Crystal  System  Functional  Remark  Result
AlH(CH3)2Cl* + NiCl* → AlH(CH3)Cl* + Ni(CH3)Cl* step on the (10-11) surface of Ni2Al3 with Al termination  -  rev-vdW-DF2  -  Al–C distance in the transition state, breaking bond 2.44 angstrom; transition-state C–Ni distance for the bond being formed 2.38 angstrom; imaginary frequency of the transition state (magnitude, rigid slab) 143 cm⁻¹; ΔZPE‡ (forward) -0.04 eV
reaction Al(CH3CH(CH2)CH3)2(acac)* → Al(CH3CH(CH2)CH3)(acac)* + CH3CH(CH2)CH3* on Al-terminated NiAl(100)  acac: acetylacetonate  rev-vdW-DF2  -  Al–C distance in the transition state, breaking bond 2.18 angstrom; imaginary frequency of the transition state (magnitude, rigid slab) 47 cm⁻¹; net Bader charge of the adsorbate at the transition state -1.99 e; ΔZPE‡ (forward) 0.00 eV
reaction Al(C2H5)(dmap)* → Al(dmap)* + C2H5* on Al/Cu-terminated η2-CuAl(001) (axes b < c < a)  dmap: 1-dimethylamino-2-propoxide  rev-vdW-DF2  -  Al–C distance in the transition state, breaking bond 3.92 angstrom; imaginary frequency of the transition state (magnitude, rigid slab) 46 cm⁻¹; net Bader charge of the adsorbate at the transition state -0.79 e; ΔZPE‡ (forward) -0.02 eV
Al(CH3)3* → Al(CH3)2* + CH3* over Mo(110) precovered with acetylacetonate at 2.3 nm⁻²  1.75 nm² cell, acac: acetylacetonate  rev-vdW-DF2  the layer has a lower arrangement that the search missed  Al–C distance in the transition state, breaking bond 2.60 angstrom; imaginary frequency of the transition state (magnitude, rigid slab) 45 cm⁻¹; net Bader charge of the adsorbate at the transition state -0.24 e; ΔZPE‡ (forward) -0.02 eV